## reaction 2 AlH3(N(CH3)3)(g) + WO2Cl2(g) → W(s) + 2 AlCl(g) + 4/3 N(CH3)3(g) + 2 CO(g) + 6 H2(g) + 1/3 N2(g)
r2SCAN+rVV10//rev-vdW-DF2 results
remark: this method missed its lab check, putting depositions too far uphill
reaction energy (electronic): 6.99 eV
reaction free energy ΔG(T = 200 °C, pi = 1 bar for each gas): 0.58 eV
reaction free energy ΔG(T = 300 °C, pi = 1 bar for each gas): -0.56 eV
reaction free energy ΔG(T = 400 °C, pi = 1 bar for each gas): -1.71 eV